Simulation summary

bare W(110) slab, 1,3-diisopropylimidazol-2-ylidene adsorbed, surface cell area 1.13 nm² | transition-state theory on r2SCAN+rVV10 | Arrhenius activation energy of molecular desorption at 250 °C: 4.07 eV | log10 of the desorption prefactor of the molecularly adsorbed species in s⁻¹ at 250 °C: 20.0 | lg(k_des/s⁻¹), molecular desorption, T = 150 °C: -28.5 | lg(k_des/s⁻¹), molecular desorption, T = 250 °C: -19.2 | lg(k_des/s⁻¹), molecular desorption, T = 350 °C: -12.9 | lg(k_des/s⁻¹), molecular desorption, T = 450 °C: -8.4
methylated amorphous SiO2 (a model of SiOCH), with 2.8 Si-CH3 and 1.4 OH per nm², H2O adsorbed on a full inhibitor layer of acetic acid (bound by AcOH + OH* → C2H3O2* + H2O; 0.7 per nm²), 1.45 nm² cell | transition-state theory on r2SCAN+rVV10 (remark: this method missed its lab check on layers' densities and losses; one patch of a glass that a learned potential made; the slab may have a lower form) | Arrhenius activation energy of molecular desorption at 250 °C: 0.41 eV | log10 of the desorption prefactor of the molecularly adsorbed species in s⁻¹ at 250 °C: 15.2 | lg(k_des/s⁻¹), molecular desorption, T = 150 °C: 10.3 | lg(k_des/s⁻¹), molecular desorption, T = 250 °C: 11.3 | lg(k_des/s⁻¹), molecular desorption, T = 350 °C: 11.9 | lg(k_des/s⁻¹), molecular desorption, T = 450 °C: 12.3